Crystal	Symmetry	Theory	Remark	Formation enthalpy [eV atom⁻¹]
Ca2PCl	P3m1	LDA	doubtful: it includes the strain energy of another functional's geometry	-1.8